First-principles data

AsN (C2/m)
functional: r2SCAN+rVV10
elastic constant C11: 76.5 GPa
elastic constant C12: 14.8 GPa
elastic constant C13: 3.4 GPa
elastic constant C22: 76.1 GPa
elastic constant C23: 2.8 GPa
elastic constant C33: 10.5 GPa

Zr4Ta3 (P6/mmm)
functional: r2SCAN
elastic constant C11: 164 GPa
elastic constant C12: 129 GPa
elastic constant C13: 99.4 GPa
elastic constant C33: 181 GPa
elastic constant C44: 31.7 GPa